DFT results

At the r2SCAN+U level, La3CuO6 (P2/m, No. 10) shows a bulk modulus K of 128 GPa. According to r2SCAN, Ta2MnAl3 (Cmcm, No. 63) has a bulk modulus K of 163 GPa.